DFT results

compound; space group; case; functional; remark; result
Pt2Al3; P-3m1, trigonal; (11-20) facet, 4.2 Å film; hybrid DFT (HSE06); doubtful; density of states within about 0.2 eV of the Fermi level 0.315 states/eV per atom
Ba4SnP; P4/mmm, tetragonal; (101) facet, 13.7 Å film; DFT (r2SCAN); -; density of states within about 0.2 eV of the Fermi level 0.578 states/eV per atom
Ni2AgIn; P-3m1; (10-10) surface, 10.2 Å film; r²SCAN+rVV10; -; density of states within about 0.2 eV of the Fermi level 0.647 states/eV per atom
ZrSbSe; Immm, orthorhombic; (100) facet, 5.6 Å film; DFT (r2SCAN); doubtful; density of states within about 0.2 eV of the Fermi level 0.512 states/eV per atom
Pu2Pd2In; P4/mbm, tetragonal; (100) facet, 11.1 Å film; DFT (r2SCAN); not the ground state; "density of states within about 0.2 eV of the Fermi level 1.425 states/eV per atom; spin polarisation near the Fermi level 60.25 %; largest spin moment on one atom 5.467 μB"
Hf2TiMoN2; Amm2; (010) surface, 7.5 Å film; TM; -; density of states within about 0.2 eV of the Fermi level 0.724 states/eV per atom
BaFeRhAs2; I-4m2, tetragonal; -; HSE12; -; density of states within about 0.2 eV of the Fermi level 0.268 states/eV per atom
Zr2MoRh; Fm-3m, cubic; (110) facet, 9.2 Å film; DFT-PBEsol; -; density of states within about 0.2 eV of the Fermi level 1.034 states/eV per atom
TiPt8; I4/mmm, tetragonal; -; DFT-PBEsol; -; density of states within about 0.2 eV of the Fermi level 0.903 states/eV per atom
SrAg2Al2; I4/mmm, tetragonal; (100) facet, 8.7 Å film; SCAN+rVV10; doubtful; density of states within about 0.2 eV of the Fermi level 0.612 states/eV per atom
CaAg3In; I4mm, tetragonal; -; DFT (r2SCAN); -; density of states within about 0.2 eV of the Fermi level 0.397 states/eV per atom
Ag3Al7; C2/m, monoclinic; (110) facet, 11.5 Å film; DFT-PBEsol; -; density of states within about 0.2 eV of the Fermi level 0.383 states/eV per atom
Ru3Co2Ni; P3m1, trigonal; (11-20) facet, 7.9 Å film; DFT (r2SCAN); -; "density of states within about 0.2 eV of the Fermi level 1.009 states/eV per atom; spin polarisation near the Fermi level -23.36 %; largest spin moment on one atom 2.141 μB"
HgGeSb2; I-42d, tetragonal; (110) facet, 6.7 Å film; DFT-PBEsol; -; density of states within about 0.2 eV of the Fermi level 0.226 states/eV per atom
MgRh2Si; Fm-3m, cubic; (110) facet, 4.2 Å film; DFT-PBEsol; doubtful; density of states within about 0.2 eV of the Fermi level 0.482 states/eV per atom
Cu2SiSe4; I-42m, tetragonal; (101) facet, 4.7 Å film; WC; -; density of states within about 0.2 eV of the Fermi level 1.047 states/eV per atom